compound	case	functional	remark	result
bare Ru(0001) surface	reaction Ru(dmbd)(CO)3 → Ru(dmbd)(CO)3* (between the inhibitors; Ru(dmbd)(CO)3 = tricarbonyl(2,3-dimethylbutadiene)ruthenium) at a full inhibitor layer of acetylacetone (enol) (bound by Hacac → C5H7O2* + ½ H2; 2.5 per nm²), less one molecule per cell,, simulation cell cross-section 1.57 nm²	optB88-vdW//r2SCAN+rVV10	not checked against measurements; other bonds change too	reaction energy from the separated reactants to the adsorbed products -2.63 eV
reaction Rh(Me-amd)(CO)* → Rh(CO)* + Me-amd* on Si-terminated MnP-type RhSi(011) (axes b < a < c)	Me-amd: N,N'-dimethylacetamidinate	optB88-vdW//rev-vdW-DF2	this method puts whole depositions too far uphill	reaction energy with each species adsorbed separately -0.02 eV
SiFI₂(a) → SiI₂(a) + F(a) on the Si-terminated (111) face of CoSi₂	-	optB88-vdW//rev-vdW-DF2	not checked against measurements	reaction energy with each species adsorbed separately 0.18 eV
CH₃C(CH)NCHCHNC(CH)CH₃* → CH₃C(CH)NCHCHN* + CH₃CCH* on Al/Ni-terminated NiAl(110)	-	rev-vdW-DF2	not checked against measurements	reaction energy with each species adsorbed separately -0.29 eV